Calculated properties

At the RPBE//r2SCAN+rVV10 level, the reaction SiCl4(g) + H* → SiCl3* + HCl(g) (exchange with a surface group; the two bonds swap partners) at a surface Si atom on hydrogen-covered silicon (001) 2×1 surface (surface cell area 2.36 nm²) (remark: not checked against measurements) shows an activation energy from the adsorbed state of 2.46 eV, an ETS relative to separated reactants of 2.72 eV, a backward barrier from the adsorbed products of 1.87 eV and a ΔE‡_overall, largest rise from any state to a subsequent one, desorption step included of 2.72 eV.
According to r2SCAN+rVV10, the etch step (*Ge)2(*GeH)Ge(OH) + H2O(g) + NH3(g) → (*Ge)(*GeH)Ge(OH)2 + *GeH + NH3(g) (H2O breaking the Ge-Ge back bond, with NH3 as the proton's relay) on hydrogen-passivated Ge(100)-2×1 surface with one hydrogen atom on each dimer atom (1.28 nm² supercell) (remark: this method missed its lab check on barriers; a barrierless path may exist) has an activation energy from the adsorbed state of 1.77 eV, a TS energy relative to isolated reactants of 0.68 eV and a backward barrier from the surface-bound products of 0.73 eV.
At the ωB97M-V//r2SCAN+rVV10 level, the etch step (*N)2(*NH)Si(NH2) + HF(g) + H2O(g) → (*N)2(*NH)SiF + H2O(g) + NH3(g) (HF replacing NH2, with H2O as the proton's relay) on β-Si3N4(0001) surface with 6.0 NH2 and 6.0 NH groups per nm² (surface unit cell of 1.50 nm²) (remark: r2SCAN+rVV10 missed its lab check on barriers; a lower path may exist) shows an activation energy from the adsorbed state of 1.08 eV, a transition state energy with respect to the separated reactants of -0.23 eV and a backward barrier from the adsorbed product state of 1.59 eV.
According to rev-vdW-DF2//r2SCAN+rVV10, the reaction Y-O-H* + TiCl4 → Y-O-TiCl3* + HCl (next cycle's ligand exchange; following O-H* + YCp3 → O-Y(C5H5)2* + CpH and then O-Y(C5H5)2* + H2O → O-Y(C5H5)(OH)* + CpH and then O-Y(C5H5)(OH)* + H2O → O-Y(OH)2* + CpH; the grafted Y is bonded to three O and one OH of the surface) on α-cristobalite SiO2(101) with 4.9 single silanols per nm² (1.63 nm² cell) (remark: r2SCAN+rVV10 missed its lab check on barriers; a surface group had already gained or lost an atom, unlike in the equation; the starting fragment isn't quite the equation's) has an activation energy from the adsorbed state of 0.74 eV, a TS energy relative to isolated reactants of -1.04 eV, a backward activation energy from the adsorbed product complex of 0.26 eV and an effective activation barrier E_eff (maximum height of any state above any preceding state, desorption included) of 0.90 eV.
At the rev-vdW-DF2//r2SCAN+rVV10 level, the etch step *OH + *OH → *O + H2O(g) (H2O forming from OH and a neighbouring OH; once the site has reacted with 2 HCl) on bare rutile TiO2(110) (1.15 nm² cell) (remark: not checked against measurements; sensitive to the slab's thickness; the initial surface may have a lower form) shows an E_act of 1.28 eV and a backward barrier from the adsorbed product state of 0.87 eV.
According to RPBE//r2SCAN+rVV10, the reaction I* + H* → HI(g) (recombinative desorption) at an adatom and the nearest rest atom (Si-I and Ge-H) on otherwise adsorbate-free Si(111)-2×2 with adatoms (surface cell area 1.54 nm²) (remark: r2SCAN+rVV10 missed its lab check on barriers; no saddle was found) has an E_act of 1.76 eV.